First-principles data

We ran r2SCAN+rVV10 on the reaction GeCl2(g) + Cl* → GeCl3* (insertion in a surface bond) at a surface Si atom on Cl-covered Si(110) (1.25 nm² cell) (remark: not checked against measurements; includes the strain of a crowded layer) and found that its forward reaction barrier from the adsorbed state is 1.92 eV, its TS energy vs. separated reactants is 1.51 eV, its reverse activation barrier E_a(rev) is 1.31 eV and its overall barrier height, largest energy difference between any state and a later, higher one is 1.92 eV.
We ran HSE06-D3(BJ)//r2SCAN+rVV10 with a CCSD(T) cluster correction on the reaction O-H* + SiMe3(NHSiMe3) → O-SiMe2(NHSiMe3)* + CH4 (first ligand exchange) on (101) surface of α-cristobalite SiO2 with 4.9 Q³ silanols per nm² (1.63 nm² cell) (remark: r2SCAN+rVV10 missed its lab check on barriers) and found that its barrier height ΔE‡ referenced to the adsorbed reactant state is 2.05 eV, its energy of the transition state with respect to the infinitely separated reactants is 1.03 eV, its reverse activation energy relative to the adsorbed products is 3.52 eV and its overall barrier for reaction and desorption, taken as the largest uphill energy difference from any earlier to any later state is 2.05 eV.
When the etch step (*Si)SiH3 + *Ge-H → *Si + *Ge + SiH4(g) (SiH4 leaving, with a neighbour's H; once the site has reacted with 2 H2) on H-terminated Si0.5Ge0.5(100)-(2×1) with one H per dimer atom (at the Si that starts bonded to H at 1.48, H at 1.48, H at 1.49 and Si at 2.35 Å, whose 2.35 Å bond breaks, 1.22 nm² cell) is calculated with HSE06-D3(BJ)//r2SCAN+rVV10 (remark: r2SCAN+rVV10 missed its lab check on barriers; one random arrangement of the alloy), the reaction barrier height is 1.74 eV.
When the reaction Mo(C6H6)* + H2 → MoH(C6H6)* + H* (with that H on an atom that held the fragment, with further changes of bonds) on amorphous Si3N4 with 4.3 NH2 and 4.3 NH per nm², carrying the product of Mo(C6H6)2 → Mo(C6H6)* + C6H6 (1.16 nm² cell) is calculated with HSE06-D3(BJ)//r2SCAN+rVV10 (remark: not checked against measurements; a lower path may exist; includes a rearrangement of the surface; its edge-sharing tetrahedra may be unusually reactive; one patch of a glass that a learned potential made; the adsorbed molecule has a nearly broken bond; the precursor's own reaction is doubtful; the slab has a lower form), the transition-state energy relative to the adsorbed state is 1.58 eV.
When the reaction Ru(CO)3(tmm·H)* + H2 → RuH(CO)3* + tmm·H2 on hydroxylated monoclinic ZrO2(-111), with 4.5 bridging OH per nm², carrying the product of O-H* + Ru(tmm)(CO)3 → O-Ru(CO)3(tmm·H)* (1.33 nm² cell) is calculated with r2SCAN+rVV10 (remark: not checked against measurements), the transition-state energy relative to the adsorbed state is 1.24 eV, the apparent activation energy relative to the separated reactants is 1.07 eV, the energy of the adsorbed products relative to the separated reactants is -0.60 eV, the reaction energy between isolated reactants and isolated products is 0.60 eV, the energy of the separated products relative to the separated reactants, with surface annealing is -0.66 eV and the product desorption energy is 1.20 eV.
When the reaction Pt(MeCp)Me3 → Pt(MeCp)Me2* + Me* (dissociative adsorption) on clean Ru(0001) (1.01 nm² cell) is calculated with RPBE//r2SCAN+rVV10 (remark: r2SCAN+rVV10 missed its lab check on barriers; a barrierless path may exist; a lower path may exist; the path was followed in a higher electronic state), the forward reaction barrier from the adsorbed state is 0.48 eV, the TS energy vs. separated reactants is 1.05 eV, the reverse activation barrier E_a(rev) is 0.37 eV and the overall barrier height, largest energy difference between any state and a later, higher one is 1.05 eV.
We ran r2SCAN+rVV10 on the reaction MoO2Cl2 → MoO2Cl* + Cl* on non-crystalline TiO2 with 4.1 surface OH groups per square nanometer (1.46 nm² cell) (remark: this method missed its lab check on barriers; one patch of a glass that a learned potential made) and found that its transition-state energy relative to the adsorbed state is 0.36 eV and its apparent activation energy relative to the separated reactants is -1.03 eV.
When the reaction O-HfCl3* + H2O → O-HfCl2(OH)* + HCl (co-reactant's ligand exchange; following O-H* + HfCl4 → O-HfCl3* + HCl; the grafted Hf is bonded to one O and one OH of the surface) on non-crystalline HfO2 with 6.7 surface OH per nm² (1.19 nm² cell) is calculated with ωB97M-V//r2SCAN+rVV10 (remark: r2SCAN+rVV10 missed its lab check on barriers; one patch of a glass that a learned potential made; the barrier may be largely the molecule's release from another site), the forward reaction barrier from the adsorbed state is 1.06 eV, the TS energy vs. separated reactants is 0.12 eV, the reverse barrier height with respect to an intermediate is 0.17 eV and the energetic span of the reaction path, desorption included (largest rise from any state to a later one) is 1.34 eV.
We ran HSE06-D3(BJ)//r2SCAN+rVV10 on the reaction C3H9OSi* + H* → C3H10OSi at a full inhibitor layer of (dimethylamino)trimethylsilane (bound by SiMe3(NMe2) + H* → SiC3H9* + C2H7N; 2.7 per nm²) on non-crystalline Al2O3 with 7.2 surface OH groups per square nanometer (1.11 nm² cell) (remark: r2SCAN+rVV10 missed its lab check on layers' densities and losses; one patch of a glass that a learned potential made; the slab has a lower form) and found that its barrier height is 0.61 eV, its reaction energy before product desorption is 0.45 eV, its ΔE_rxn (separated products) is 1.65 eV and its product desorption energy is 1.20 eV.
We ran r2SCAN+rVV10 on the reaction Ga(CH3)2* + H* → GaCH3* + CH4(g) (elimination from an adsorbed fragment; the group's CH3 leaves with the other site's H) at two bonded surface atoms (Ga-H and N-Ga(CH3)2) on otherwise clean GaN(10-10) (1.32 nm² cell) (remark: not checked against measurements) and found that its forward activation energy is 2.28 eV and its reverse activation energy from the adsorbed products is 1.69 eV.
We ran r2SCAN+rVV10 on the reaction Ru(cymene)(chd) → Ru(cymene)* + chd (Ru(cymene)(chd) = (1,3-cyclohexadiene)(p-cymene)ruthenium) on (3 NH2 + 1 NH3) per 4 top Al atoms on AlN(0001) (1.00 nm² cell) (remark: this method missed its lab check on barriers; a lower path may exist; crowded by its periodic images; from a constrained structure, not a true saddle; the polar slab has an unscreened field) and found that its transition-state energy relative to the adsorbed state is 2.99 eV.
When the reaction H(g) + H* → H2(g) (abstraction by a radical) at a surface C atom on 4H-polytype SiC(000-1) covered by H (0.98 nm² cell) is calculated with r2SCAN+rVV10 (remark: this method missed its lab check on barriers), the forward reaction barrier from the adsorbed state is 0.07 eV, the TS energy vs. separated reactants is -0.01 eV, the reverse activation energy from the adsorbed products is 0.32 eV and the energetic span of the reaction path, desorption included (largest rise from any state to a later one) is 0.07 eV.
We ran r2SCAN+rVV10 on the reaction Mo(CO)6 → Mo(CO)6* (between the inhibitors) at a full inhibitor layer of (dimethylamino)trimethylsilane (bound by SiMe3(NMe2) → SiC5H14N* + ½ H2; 2.0 per nm²) on bare Mo(110) (1.54 nm² cell) (remark: not checked against measurements; its electronic state is in doubt; the inhibitors move aside, over an unknown barrier; the top may be a constrained point on the way into the layer) and found that its transition-state energy relative to the adsorbed state is 0.61 eV.
When the reaction SiCl4(g) → SiCl3* + Cl* (dissociative adsorption) at the two atoms of one dimer (bare Ge and bare Ge) on Ge(001)-(2×1) with all other surface sites capped by H (2.56 nm² cell) is calculated with HSE06-D3(BJ)//r2SCAN+rVV10 (remark: r2SCAN+rVV10 missed its lab check on barriers), the forward reaction barrier from the adsorbed state is 0.50 eV, the TS energy vs. separated reactants is -0.11 eV, the reverse activation barrier E_a(rev) is 1.93 eV and the overall barrier height, largest energy difference between any state and a later, higher one is 0.50 eV.